| Formula | Space group | System | Method | Remark | Result |
|---|---|---|---|---|---|
| CdAg2GeTeSe3 | Cm, No. 8 | erbium at the cadmium position | r2SCAN+rVV10 with HSE06 band edges | 4f levels left out | (+/0) charge transition level above the VBM 0.69 eV; (+/0) charge transition level below the CBM 0.01 eV |
| zinc-blende indium phosphide | - | complex formed by selenium at the phosphorus position and tin at the indium position | DFT (r2SCAN) | - | (2+/+) charge transition level above the VBM 0.96 eV; (+/0) charge transition level above the VBM 1.04 eV |
| Mg2ZnN2 | I4/mmm | Li on Mg's site | r2SCAN with HSE06 band edges | - | (0/-) charge transition level above the VBM 0.08 eV; (0/-) charge transition level below the CBM 1.25 eV |
| quartz (silica) | P3221, No. 154 | vacancy on the oxygen sublattice | DFT (r2SCAN) | - | (2+/0) charge transition level above the VBM 1.61 eV; (0/-) charge transition level above the VBM 6.79 eV |